DFT results

[HISS] SrPtIn (P213), (001) surface, 3.5 Å film: DOS near EF (about ±0.2 eV) = 0.812 states/eV per atom
[optB88-vdW] SnMg7 (I4/mmm, #139), (100) surface, t_film = 11.2 Å (remark: doubtful): DOS near EF (about ±0.2 eV) = 0.473 states/eV per atom
[rVV10] ZrCaP (P4/nmm, #129), (100) surface, t_film = 10.2 Å: DOS near EF (about ±0.2 eV) = 0.643 states/eV per atom
[AM05] PdMn2Hf3 (P4/mmm, #123): DOS near EF (about ±0.2 eV) = 0.584 states/eV per atom
[r²SCAN+SOC] Nb3Ti3Ge2Si (P-62m, #189), (10-10) surface, t_film = 5.9 Å: DOS near EF (about ±0.2 eV) = 1.083 states/eV per atom
[EV93] Ag2Pd5Zr (I4/mmm, #139): DOS near EF (about ±0.2 eV) = 0.348 states/eV per atom
[DFT-LDA] Pd2CaSb (Pnma, #62), (110) surface, t_film = 7.8 Å: DOS near EF (about ±0.2 eV) = 0.581 states/eV per atom
[DFT (PBEsol)] Nb11Ta (Immm, #71), (001) surface, t_film = 9.8 Å: DOS near EF (about ±0.2 eV) = 1.008 states/eV per atom
[optB88-vdW] Y2Pt3Cu (P63/mmc), (10-10) surface, 14.1 Å film: DOS near EF (about ±0.2 eV) = 0.560 states/eV per atom
[hybrid DFT (HSE06)] Au3Ba4 (R-3m, #166), (0001) surface, t_film = 9.1 Å: DOS near EF (about ±0.2 eV) = 1.005 states/eV per atom
[vdW-DF2] Heusler Co2TiSi, (110) surface, t_film = 6.0 Å: DOS near EF (about ±0.2 eV) = 0.798 states/eV per atom, largest atomic spin magnetic moment = 0.002 μB
[MS-B86bl] TiHf2Se4Te2 (Cm, #8), nanosheet, 2-layer slab: DOS near EF (about ±0.2 eV) = 0.224 states/eV per atom